With r2SCAN, we obtain for monoclinic Sc3Pd7 [#12] an interband ε2 (0.5 eV) of 49, an interband ε2 (0.75 eV) of 31, an interband ε2 (1 eV) of 19, an interband ε2 (1.25 eV) of 18, an interband ε2 (1.5 eV) of 18 and an interband ε2 (2 eV) of 22.
With r2SCAN, we obtain for hexagonal Ta4C2SbP [#187] an interband ε2 (3 eV) of 15 and an interband ε2 (5 eV) of 13.
Calculations on hexagonal SrRh [#194] with r2SCAN yield an interband ε2 (0.5 eV) of 6.5, an interband ε2 (0.75 eV) of 12, an interband ε2 (1 eV) of 14, an interband ε2 (1.25 eV) of 14, an interband ε2 (1.5 eV) of 13 and an interband ε2 (2 eV) of 6.9.
With r2SCAN, we obtain for orthorhombic Mg3Zn2Ga [#65] an interband ε2 (0.5 eV) of 143, an interband ε2 (0.75 eV) of 61, an interband ε2 (1 eV) of 50, an interband ε2 (1.25 eV) of 24, an interband ε2 (1.5 eV) of 14 and an interband ε2 (2 eV) of 8.5.
With r2SCAN, we obtain for tetragonal LaIr2SnGe [#129] an interband ε2 (3 eV) of 11 and an interband ε2 (5 eV) of 9.2.
Calculations on hexagonal NbNiGa [#187] with r2SCAN yield an interband ε2 (0.5 eV) of 50, an interband ε2 (0.75 eV) of 53, an interband ε2 (1 eV) of 40, an interband ε2 (1.25 eV) of 31, an interband ε2 (1.5 eV) of 26 and an interband ε2 (2 eV) of 27.
With r2SCAN, we obtain for monoclinic Mg6IrZn5 [#10] an interband ε2 (0.5 eV) of 139, an interband ε2 (0.75 eV) of 87, an interband ε2 (1 eV) of 60, an interband ε2 (1.25 eV) of 48, an interband ε2 (1.5 eV) of 37 and an interband ε2 (2 eV) of 21.
Calculations on orthorhombic NiCu6Zn5 [#71] with r2SCAN yield an interband ε2 (0.5 eV) of 94, an interband ε2 (0.75 eV) of 41, an interband ε2 (1 eV) of 22, an interband ε2 (1.25 eV) of 14, an interband ε2 (1.5 eV) of 15 and an interband ε2 (2 eV) of 8.9.
With r2SCAN, we obtain for La2NiPtSi4 [Amm2] an interband ε2 (0.5 eV) of 63, an interband ε2 (0.75 eV) of 38, an interband ε2 (1 eV) of 30, an interband ε2 (1.25 eV) of 30, an interband ε2 (1.5 eV) of 25 and an interband ε2 (2 eV) of 18.
Calculations on orthorhombic Zr5Ir6In [#71] with r2SCAN yield an interband ε2 (0.5 eV) of 33, an interband ε2 (0.75 eV) of 41, an interband ε2 (1 eV) of 33, an interband ε2 (1.25 eV) of 31, an interband ε2 (1.5 eV) of 30 and an interband ε2 (2 eV) of 24.
Calculations on Sr2Mg2Ag15 [R-3m] with r2SCAN yield an interband ε2 (0.5 eV) of 96, an interband ε2 (0.75 eV) of 60, an interband ε2 (1 eV) of 26, an interband ε2 (1.25 eV) of 14, an interband ε2 (1.5 eV) of 8.1 and an interband ε2 (2 eV) of 3.8.
Calculations on orthorhombic Y4SbS2 [#63] with r2SCAN yield an interband ε2 (3 eV) of 6.3 and an interband ε2 (5 eV) of 6.6.
Calculations on orthorhombic TmRuGe [#62] with r2SCAN yield an interband ε2 (3 eV) of 14 and an interband ε2 (5 eV) of 8.9.
Calculations on Ag2ScZr2S6 [P-31m] with r2SCAN yield an interband ε2 (3 eV) of 7.6 and an interband ε2 (5 eV) of 7.7.
Calculations on TaRu6In5 [Cmmm] with r2SCAN yield an interband ε2 (3 eV) of 19 and an interband ε2 (5 eV) of 8.3.
Calculations on Zr2TiZnC [P4/mmm] with r2SCAN yield an interband ε2 (3 eV) of 16 and an interband ε2 (5 eV) of 11.